| Compound | Symmetry | System | Method | Remark | Energy of formation [eV/atom] |
|---|---|---|---|---|---|
| Ta₄MoSi₃ | I4/mcm, no. 140 | - | DFT-PBEsol | - | -0.61 |
| KSrSb | P63/mmc | - | PBEsol+D3 | - | -0.83 |
| In3GaTeSe3 | Pm | Pm order with 33% unlike pairs | r2SCAN+D3(BJ) | doubtful: it includes the strain energy of another functional's geometry | -0.57 |
| Ga₆TeSe₂S₃ | P3m1, no. 156 | - | DFT (LDA) | doubtful: it includes the strain energy of another functional's geometry | -0.56 |
| N₂Te₃O | Cc, no. 9 | - | r2SCAN+D3(BJ) | doubtful | 0.32 |
| Cr₂TiTaN₄ | Cm, no. 8 | - | PET-OMat-S (machine-learned potential) | - | -0.91 |
| Ge₄SSe₂Te | R3m, no. 160 | - | PET-MAD-S 1.6 (machine-learned potential) | - | -0.12 |
| In2GaP2As | I4mm | - | DFT-r2SCAN | - | -0.03 |
| Cd₅HgS₃Se₃ | P3m1, no. 156 | - | DFT-PBEsol | - | -0.51 |
| Ag₂AlGaTe₄ | Pc, no. 7 | - | DFT-PBEsol | - | -0.26 |
| Ni₈AuPdSn₂ | P3m1, no. 156 | - | DFT-HSE06 | - | -0.02 |
| C₆H₁₀Cl₄N₄Pt | P-1, no. 2 | - | r2SCAN+rVV10 | - | -0.27 |
| K₂SiAsP | Ima2, no. 46 | - | PET-OMAD-S (machine-learned potential) | - | -0.47 |
| Sr₂Ca₂Sb₂Se | I4/mmm, no. 139 | - | WC | - | -1.34 |
| ZrTaV₄ | Cm, no. 8 | - | DFT-HSE06 | - | -0.02 |
| BaTaP₂ | R-3m, no. 166 | - | PET-OMat-S (machine-learned potential) | - | -0.76 |